First-principles data

PBEsol predicts that Pca2₁ Hf0.5Zr0.5O2 with 6.25% Pr on cation sites, compensated by vacancies on 1.56% of O sites (relaxed lattice parameters and positions (zero stress), one Hf15Zr15Pr2O63 SQS, no configurational averaging) (remark: not checked against measurements) has a mean optical dielectric constant of 5.28.

ωB97M(2) with measured sublimation enthalpies and rev-vdW-DF2's formation energy of the solid gives the reaction Ti(N(CH3)2)3Cp(g) + 2 SiHCl3(g) → TiSi(s) + SiCl4(g) + 4 C2H4(g) + 3 HCN(g) + 2 H2(g) + 2 HCl(g) (remark: the same calculation in ωB97M-V missed its lab check) a ΔH(298 K) of reaction of 7.83 eV.

optB88-vdW on rev-vdW-DF2 geometries predicts that an ordered monolayer of the thiol C8H18S (R-SH → RS* + ½ H2, R = octyl) on clean Cu(110) (surface density 5.58 molecules per nm², 1 in each cell) (remark: this kind of calculation missed its lab check; without the metal adatoms that real thiolates bind; such changes were mostly too negative; noisy by about 0.05 eV; a thicker slab binds a little more weakly) has a work function change upon coating of -0.68 eV.

HSE06 ΔSCF on r²SCAN+rVV10 geometries gives a C atom (bonded to 2 H, N and C; one of 4 alike) of intact adsorbed Zr(NEtMe)4 on a-Al2O3 (7.2 OH/nm²) (surface concentration Γ = 0.45 nm⁻²) (remark: its lab check passed, but had no case like this; one small patch, and a learned potential made the glass; the surface is metastable, as it has a lower form; at best metastable, as a reacted form is lower; a bond of the surface opens) a C 1s binding energy (referenced to the vacuum level of the adsorbate-free surface, calibrated to one measured line) of 290.78 eV.

r²SCAN ΔSCF on r²SCAN+rVV10 geometries predicts that a surface O atom (bonded to H and 2 Hf, and to Ti of the adsorbate; 0.1 Å above the adsorbate-free surface's top heavy atom) beside the adsorbed product of the step O-H* + Ti(OiPr)4 → O-Ti(OiPr)3* + iPrOH on hydroxylated monoclinic HfO2 (001) facet with 7.6 μ-OH groups per nm² (surface concentration Γ = 0.95 nm⁻²) (remark: its lab check passed, but had no case like this; the product may have lower forms) has an O 1s binding energy (referenced to the vacuum level of the adsorbate-free surface, calibrated to one measured line) of 537.23 eV, a ΔBE(O 1s) vs. the substrate peak of 1.92 eV, an initial-state part of BE(O 1s) − BE(substrate O 1s) of 1.05 eV and an O 1s final-state shift vs. the substrate line of 0.87 eV.

TASK gives interstitial H near the interface of GeO2 on Ge(110) (1.3 Å into the amorphous GeO2 from interface 2, bonded to 1 O at charge +1, bonded to 1 O at charge -1) (remark: one site in one model; a metastable level in HSE06; its rebonding leaves an atom further out short of a bond; the H stays a proton, with its electrons on the stack's own atoms; its depth differs with its charge; the same calculation in HSE06 missed its lab check) a defect level (0/-1) above EV of germanium of 0.70 eV.

LAK with a full core hole on r²SCAN geometries predicts that an O atom (of a hydroxyl; neighbours Zn at 1.96 Å (which has 4 O), In at 2.21 Å (6 O), In at 2.39 Å (6 O); H at 1.009 Å; 1.01 Å from the defect) at interstitial H (charge +1; as a hydroxyl; nearest metals Zn at 2.4 Å, In at 2.6 Å, In at 2.7 Å, In at 2.8 Å and Zn at 2.8 Å) in indium zinc oxide (amorphous, 5 In per 1 Zn) (broadening width 1 eV, energies corrected to reproduce the experimental peak in ZnO) (remark: such values missed their lab check; a learned potential made the glass) has an O K-edge absorption onset at a cross section of 0.25 Mb of 533.32 eV, a centroid energy of the O K-edge absorption spectrum between 528 and 548 eV of 539.34 eV and a position of the only O K-edge absorption peak of 538.9 eV.

LAK on r²SCAN geometries gives an O atom (bonded to 2 In and 2 Zn; 2.81 Å from the defect) at interstitial H (charge -1; as H on metal; nearest metals In at 1.9 Å, In at 1.9 Å, In at 2.5 Å, In at 3.1 Å and In at 3.4 Å) in indium zinc oxide (amorphous, 2 In per 1 Zn) (remark: such values missed their lab check; a learned potential made the glass; the structure isn't a minimum in HSE06; usually not the lowest form at this charge; includes a lasting rearrangement of the glass) a ¹⁷O quadrupolar coupling constant C_Q of -2.45 MHz.

RPBE on r²SCAN geometries gives the Cd_i defect in TiN [Fm-3m] (remark: not checked against measurements; it pushes an atom of Ti off its site) a heat of solution of Cd from bulk cadmium of 13.65 eV.

r2SCAN predicts that an As-vacancy defect close to the Al2O3-on-GaAs(001) interface (GaAs termination: Ga) (1.7 Å into the GaAs from interface 1, the upper cation-terminated (001) face of GaAs against Al2O3, at a site bonded to 4 Ga, Fermi level at the VBM of GaAs, against grey As) (remark: one site in one model; the defect moves or rebonds away from this site; includes a wider rearrangement of the stack; not converged with the cell's size; not checked against measurements) has a formation energy of the defect with charge q = +3 of 3.46 eV and a formation energy of the defect with charge q = +2 of 2.67 eV.

r²SCAN-D4/SMD//B3LYP-D4 predicts that the Sn–O bond-breaking reaction of HF with the Sn(OH)3-OSn(OH)2CH3 cluster (Sn-oxo photoresist model) in water (3 additional explicit water molecules, 1 M etchant, alternative to the lowest pathway found, incoming group binds to the metal first) (remark: this method missed its lab check; the metal has fewer neighbors than in many solids, so may react far more easily than its film; the metal may hold too few waters; ωB97M-V's barriers on metals are below measured ones; forms with a further bridge, which can be much lower, were left out) has a ΔG‡ at 25 °C (maximum rise in G from the reactants or any prior minimum) of 38.1 kJ/mol.

PBEsol gives Ti replacing Ta at a ⟨100⟩ dislocation of edge character in Ta [Im-3m] (dislocation with b = ⟨100⟩ lying along ⟨011⟩ in the (011) slip plane, defect–image distance 9.3 Å along the line) a shortest interatomic distance to Ti in the bulk crystal of 2.84 Å and a q_Löwdin(Ti), bulk of 0.39 e.

HSE06 predicts that the (O_i–H_i) defect complex in c-In2O3 (net spin moment: 0 μB for charge +1, 1 μB for charge 0, metastable defect configuration for charge +1) (remark: one charge is never the lowest (negative U)) has a (+1/0) level relative to the valence band maximum of 1.77 eV and a donor ionization energy (+1/0) of 0.84 eV.

r²SCAN-D4//ωB97X-D3(BJ) gives the gas-phase ion-pair formation e⁻ + SbH2(NiPr2) → SbH(NiPr2)⁺ + H⁻ + e⁻ (remark: not checked against measurements) a thermochemical threshold at 0 K of 8.27 eV.

HSE06 on r²SCAN geometries gives an O atom (bonded to 3 Ga; 3.84 Å from the defect) at an O vacancy (charge 0; the missing O was bonded to 2 Ga and 1 Zn; nearest metals Ga at 1.4 Å, Ga at 1.7 Å, Zn at 2.1 Å, Ga at 3.5 Å and Ga at 3.8 Å) in gallium zinc oxide (amorphous, 2 Ga per 1 Zn) (remark: such values missed their lab check; a learned potential made the glass) a ¹⁷O quadrupolar coupling constant C_Q of 6.33 MHz.

DD-RSH-CAM predicts that a Mn atom occupying a Ce lattice site in ceria (CeO2) [Fm-3m] (remark: less sure for a partly filled d or f shell; r2SCAN misplaces the host's 4f levels; the carriers may be the host's own; a charge may not be stable; this method missed its lab check) has a (-1/-3) level relative to the valence band maximum of 3.12 eV and a (-1/-3) level's depth below the conduction band minimum of 2.01 eV.

r2SCAN gives N on P's site next to S on P's site in zinc-blende GaP [F-43m] (charge +1, Cs symmetry, local vibrational mode: the 3rd highest of 3) a Δω_harm (¹⁴N → ¹⁵N at the defect N) of -13.8 1/cm.

DD-r²SCAN predicts that Re on In's site in zinc-blende InP [F-43m] (net spin 1 μB at charge +1 and 0 μB at charge 0) has a (+1/0) level relative to the valence band maximum of 0.60 eV and a donor ionization energy (+1/0) of 0.87 eV.

transition-state theory on HSE06-D3(BJ)//r²SCAN+rVV10 predicts that the etch step (*O)3SiCl + HCl(g) + H2O(g) → (*O)2SiCl2 + *OH + H2O(g) (HCl breaking the Si-O back bond, with H2O as the proton's relay) on Cl/α-cristobalite SiO2(101) at a coverage of 4.9 nm⁻² (supercell cross-section 1.63 nm²) (remark: r2SCAN+rVV10 missed its lab check on barriers; the products lie above the transition state) has a log10 of the rate constant in s⁻¹ for passage from the adsorbed state through the TS at 25 °C of -16.8, a log10 of the rate constant in s⁻¹ for passage from the adsorbed state through the TS at 250 °C of -5.0 and a log10 of the rate constant in s⁻¹ for passage from the adsorbed state through the TS at 600 °C of 1.2.

HSE06 gives the Fe_La defect in hexagonal La2O3 (charge +1, spin 3, about Cs symmetry, nucleus: O with 1 Fe at 1.92 Å and 3 La at 2.37 Å, 1.92 Å from the atom with the most spin) a ¹⁷O hyperfine coupling (Axx + Ayy + Azz)/3 of -10.0 MHz, an anisotropic part b of the ¹⁷O hyperfine interaction (A∥ = a_iso + 2b) of -2.43 MHz, an eQV_zz/h at the ¹⁷O nucleus of -2.14 MHz, a quadrupolar asymmetry parameter ηQ of 0.02, a net spin within the atom's Voronoi cell of 0.188 electrons and an integrated s spin density inside the atomic PAW sphere of 0.008 electrons.

r²SCAN+rVV10 predicts that a shorted MIM capacitor with a wurtzite Al0.75Sc0.25N(0001) dielectric and V(110) electrodes (8 cation planes thick, ordered alloy with zigzag chains of the rarer cation, bcc V strained to fit the film, single domain, planes counted from the interface that the polarization points away from) (remark: not checked against measurements; the electrode is strained by up to 5.3%; an interface reacted) has a cation–anion polar displacement along the film normal in cation plane 7 of 0.57 Å and a cation–anion polar displacement along the film normal in cation plane 8 of -0.07 Å.

r2SCAN predicts that the (N_O–F_O) defect complex in rutile SnO2 [P4_2/mnm] (charge 0, C2v symmetry, atom: the defect's N, with 3 Sn as neighbours) has a largest wavenumber from the one-atom partial Hessian (rest of the lattice frozen) of 781 1/cm, an Einstein-oscillator wavenumber ν̃_E for one atom vibrating along its second-stiffest axis in an otherwise rigid lattice of 755 1/cm and a single-atom vibrational frequency in the softest direction with all other atoms frozen of 262 1/cm.

harmonic transition-state theory on optB88-vdW//rev-vdW-DF2 gives the reaction RhCl(CO)2* → RhCl(CO)* + CO* on Rh(211) precovered with 7.5 CO per nm² (1.07 nm² cell) (remark: the same calculation in rev-vdW-DF2 missed its lab check on clean surfaces' barriers; the saddle has no imaginary mode on a rigid slab; any barrier to entering the layer is left out; the saddle is mainly another motion than the bond's breaking; may be too fast, as any rise to the separated fragments isn't counted) a log10 of the probability of reaction per impinging gas molecule at 300 °C, provided the layer does not block it of 0.0.

r²SCAN-D4/SMD//B3LYP-D4 gives the aqueous cleavage of the B-O bond of BF2-OSi(OH)3 (a cluster model of borosilicate glass) by H2PO4⁻ (3 further explicit waters, etchant at 1 mol/L, associative path) (remark: this method missed its lab check) a ΔGRC relative to isolated reactants (T = 25 °C) of -10.4 kJ/mol, a Gibbs energy of the addition intermediate at 25 °C measured from the isolated reactants of -65.3 kJ/mol and a G(product complex) − G(separated reactants) at 25 °C of -65.6 kJ/mol.